Simulation summary

Within r2SCAN molecular dynamics, one impact of a neutral 15 eV He atom on bare W(100) slab (incident along the normal, on a line that passes 0.70 Å from W at the top and 1.57 Å from W 1.5 Å below the top, slab at 0 K) (remark: not checked against measurements; one trajectory, not a mean) is found to have a final kinetic energy of the scattered He atom of 14.39 eV, an E_out/E_in for reflected He of 95.9 %, a polar exit angle θ_f of scattered He, measured from the normal of 68 degrees and an angle through which the reflected He projectile is deflected from its original direction of 112 degrees.